DFT results

BaNiAuP (P4/nmm, no. 129) by r2SCAN => states at Fermi level with spin-orbit coupling 0.61 per eV per atom
TbNiAl (P6̄2m, no. 189) by r2SCAN => absorption of a small sphere in water (400 to 700 nm) 15 μm²/μm³, absorption of a small sphere in water (700 to 1350 nm) 6.3 μm²/μm³
Lu₂AlSi₂ (Immm, no. 71) by r2SCAN => electrons per atom (filled shells, Lu 5d) 2.4, band centre from the Fermi level (filled shells, Lu 5d) -2.38 eV, electrons per atom (filled shells, Lu 4f) 14, band centre from the Fermi level (filled shells, Lu 4f) -4.52 eV, electrons per atom (filled shells, Al 3p) 2.2, band centre from the Fermi level (filled shells, Al 3p) -3.70 eV
TlRuF₆ (R3̄m, no. 166) by r2SCAN => volume 16.1 Å³/atom
La₅Y₃Se₈ (R3̄m, no. 166) by r2SCAN+rVV10 => energy of formation -2.18 eV/atom
Am₂O₂I (C2/m, no. 12) by r2SCAN => nearest neighbours (Am–O) 2.27 Å, nearest neighbours (Am–I) 3.49 Å
Sm₃Ru₄Ge₁₃ (Pm3̄n, no. 223) by r2SCAN => nearest neighbours (Ru–Ge) 2.48 Å, nearest neighbours (Ge–Ge) 2.65 Å, nearest neighbours (Sm–Ru) 3.20 Å
Sc₂PdCuAl₄ (Amm2, no. 38) by r2SCAN => electrons per atom (filled shells, Sc 3d) 1.9, band centre from the Fermi level (filled shells, Sc 3d) -1.94 eV, electrons per atom (filled shells, Pd 4d) 9.3, band centre from the Fermi level (filled shells, Pd 4d) -4.37 eV, electrons per atom (filled shells, Cu 3d) 9.7, band centre from the Fermi level (filled shells, Cu 3d) -3.98 eV
KPb₂InBr₆ (R3, no. 146) by HSE06 => calculated band gap 3.27 eV
Mg₃NiAg₂ (P4/mmm, no. 123) by r2SCAN => mean Bader basin volume (Mg) 6.0 Å³, mean Bader basin volume (Ni) 25.0 Å³, mean Bader basin volume (Ag) 28.3 Å³
CaVGe₃ (P6₃/mmc, no. 194) by r2SCAN (remark: With all its spins parallel, the crystal lies 1.1 meV per spin above this order in r2SCAN, which is far less than in the model. So its spins don't follow the model, and none of these values can be relied on) => mean spins with what they induce (V) 0.43 μB
SrPr₂Sc₂O₇ (I4/mmm, no. 139) by r2SCAN => bulk modulus 152 GPa
ZrTaRu₂ (P4/mmm, no. 123) by r2SCAN => volume 16.5 Å³/atom
VNi2Ir (I-4m2) by r2SCAN => absorption of a small sphere in water (400 to 700 nm) 5.8 μm²/μm³, absorption of a small sphere in water (700 to 1350 nm) 2.8 μm²/μm³
RbAuSiS₃ (C2/m, no. 12) by HSE06 => calculated least direct gap 3.04 eV, calculated band gap with spin-orbit coupling 2.62 eV, calculated least direct gap with spin-orbit coupling 2.95 eV
Lu(TeO₃)F (P2₁/m, no. 11) by r2SCAN => mean Bader basin volume (Lu) 11.7 Å³, mean Bader basin volume (Te) 23.5 Å³, mean Bader basin volume (O) 16.2 Å³, mean Bader basin volume (F) 17.2 Å³
La₂Pt₄AuSb₃ (P4̄m2, no. 115) by r2SCAN => interband ε2 (3 eV) 11, interband ε2 (5 eV) 7.8
AlZrBr₇ (Pc, no. 7) by r2SCAN + SOC => valence spin splitting 100 meV, valence spin splitting coefficient α 0.21 eV Å, conduction spin splitting 43 meV, conduction spin splitting coefficient α 0.18 eV Å
Sc₆AlAs₂ (P6̄2m, no. 189) by r2SCAN => states at the Fermi level per eV per atom of its element (Sc 3d) 0.63, states at the Fermi level per eV per atom of its element (Al 3p) 0.12, states at the Fermi level per eV per atom of its element (As 4s) 0.002, states at the Fermi level per eV per atom of its element (As 4p) 0.043
Sc₂Co₃Rh (P6₃/mmc, no. 194) by r2SCAN => interband ε2 (0.5 eV) 87, interband ε2 (0.75 eV) 54, interband ε2 (1 eV) 37, interband ε2 (1.25 eV) 36, interband ε2 (1.5 eV) 29, interband ε2 (2 eV) 24
K₂LiInP₂ (Ibam, no. 72) by r2SCAN+rVV10 shifted to the HSE06 gap => refractive index at long wavelengths 2.56, electronic permittivity 6.54, refractive index at 589 nm 2.93, birefringence at long wavelengths 0.147, birefringence at 589 nm 0.231, onset of direct absorption at 1 per μm 2.24 eV
Rh₅PtGa₄ (P4/mmm, no. 123) by r2SCAN => states at the Fermi level per eV per atom of its element (Rh 4d) 0.73, states at the Fermi level per eV per atom of its element (Pt 5d) 1.62, states at the Fermi level per eV per atom of its element (Ga 4s) 0.014, states at the Fermi level per eV per atom of its element (Ga 4p) 0.093
AgP₂Se₆ (C2/c, no. 15) by HSE06 => calculated band gap 0.00 eV
GdFe4B (P6/mmm) by r2SCAN => volume 13.2 Å³/atom